Calculations on platinum incorporated on the palladium sublattice in YPd$_2$Si$_2$ (I4/mmm, #139) (25% Pt-doped) with PBEsol yield a D(E) averaged from about 0.4 eV below to about 0.4 eV above E$_F$ of 0.513 states/eV per atom.